First-principles data

Crystal; Case; Theory; Remark; Result
O-substituted 2H-MoSe2 (P63/mmc, 6.25% of the Se sublattice, 2.0×10²¹ dopants/cm³); ordered uncharged dopants in a bulk layered crystal, r2SCAN+rVV10-optimized lattice of the undoped material, spin-orbit effects ignored; r²SCAN on r²SCAN+rVV10 geometries; not checked against measurements; impurity potential seen by electrons 0.03 eV from EC at a crystal momentum transfer of 1.10 Å⁻¹ (rms matrix element × V_cell) 27 eV Å³
4H-silicon carbide; platinum interstitial (Pt_i), 4H, charge q = 0, isotropic average; r²SCAN + T-matrix and Boltzmann transport; "this method missed its lab check; rough, as it's largely extrapolated to long waves"; kL (300 K, defect conc. 1e21 cm⁻³) 26.0 W/m-K